First-principles data

- VCsS3 (P-1), substitutional Ba impurity at the Cs site (Ba(Cs)), 25% Ba: HSE06 (remark: doubtful: the run may have ended in a false, metastable or unconverged electronic or spin state) net spin moment of the cell 1 μB, largest spin moment on one atom 1.530 μB
- MoFeMn2O6 (R3), substitutional Cl impurity at the O site (Cl(O)) (site 1 of 2), 1 in 24: r²SCAN (remark: doubtful: the cells may differ in a second way, such as a distortion that only some of them made, so their differences needn't come from the stated change) net spin moment of the cell 43 μB
- In3Sc3YN7 (Cm), neutral In vacancy (V(In)) (site 1 of 3), 42-atom cell: PBEsol (remark: doubtful: the moment doesn't fit the electron count, so bands are partly filled on this k-mesh) net spin moment of the cell 0.684 μB, largest spin moment on one atom 0.068 μB
- PbGe2Br6 (R-3m), neutral interstitial Li atom (Li(i)), 36-atom cell: HLE16 (remark: doubtful) net spin moment of the cell 0.247 μB, largest spin moment on one atom 0.029 μB
- Mg3NiO4 (Pm-3m), Fe substituting for Ni, 1 in 8: PBEsol (remark: doubtful: the moment doesn't fit the electron count, so bands are partly filled on this k-mesh) net spin moment of the cell 2.414 μB, largest spin moment on one atom 3.302 μB
- ZnPd3O6 (Cmmm), neutral Pd vacancy (V(Pd)) (6-fold site), 40-atom cell: SOGGA11 (remark: doubtful: the moment doesn't fit the electron count, so bands are partly filled on this k-mesh) net spin moment of the cell 3.056 μB, largest spin moment on one atom 0.233 μB
- InPS2Se2 (P1), substitutional Cl impurity at the S site (Cl(S)) (site 1 of 2), 1 in 12: MS-B86bl net spin moment of the cell 1 μB, largest spin moment on one atom 0.240 μB
- SnSi2Ge3 (P6_3mc), neutral Si vacancy (V(Si)) (site 2 of 2), 36-atom cell: HSE06 (remark: doubtful: the moment doesn't fit the electron count, so bands are partly filled on this k-mesh) net spin moment of the cell 0.998 μB, largest spin moment on one atom 0.064 μB
- chalcopyrite MgGeAs2, substitutional Co impurity at the Ge site (Co(Ge)), 1 in 10: r²SCAN+rVV10 net spin moment of the cell 3 μB, largest spin moment on one atom 2.033 μB
- FeAsO4 (C2), neutral As-on-Fe antisite, 24-atom cell: PBEsol net spin moment of the cell 5 μB, largest spin moment on one atom 3.687 μB
- Zn3Ta2O8 (C2/c), Au substituting for Zn (site 2 of 2), 1 in 6: BEEF-vdW net spin moment of the cell 0.999 μB, largest spin moment on one atom 0.467 μB
- NaAgF4 (I4/mcm), neutral Na vacancy, 24-atom cell: LDA (remark: doubtful: the moment doesn't fit the electron count, so bands are partly filled on this k-mesh) net spin moment of the cell 0.776 μB, largest spin moment on one atom 0.076 μB